QSGW with the vertex run on Li2Pb2Te3 in R-3m finished: Eg (QSGW with vertex corrections) = 1.89 eV, lowest direct QP bandgap (QSGW incl. vertex correction) = 1.89 eV
QSGW with the vertex run on BeTe in F-43m finished: Eg (QSGW with vertex corrections) = 3.31 eV, lowest direct QP bandgap (QSGW incl. vertex correction) = 5.12 eV [experiment: band gap 2.8 eV (zinc blende, 300 K, indirect, optical reflection), smallest direct gap 4.1 eV (zinc blende, 300 K, optical reflection)]